Calculated properties

r²SCAN+rVV10 predicts that Fm-3m Pt(110) on P63/mcm Zr5Si3(10-10) has a work of separation W_sep of 5.83 J/m², a shortest distance across the interface of 2.34 Å and a contact potential across the interface of 1.69 eV.

r²SCAN+rVV10 predicts that Al(100) on monoclinic Al2O3(100) has a shortest distance across the interface of 2.98 Å and an interfacial dipole of 0.778 eV.

r²SCAN+rVV10 with HSE06 band edges predicts that a CdSnP2(110)/AlInAs2(100) [zincblende (110)] junction has a valence-band offset (CdSnP2 minus AlInAs2) of -0.211 eV and a conduction-band offset (CdSnP2 minus AlInAs2) of -0.410 eV.

r²SCAN+rVV10 with HSE06 band edges gives ML α-In2Se3 (octahedral In down)/RuAl(110) (remark: the sheet didn't stay whole; this method failed a lab check: a barrier's change between two contacts, against spectra) a barrier height ΦBn of -0.272 eV and a barrier height ΦBp of 1.81 eV.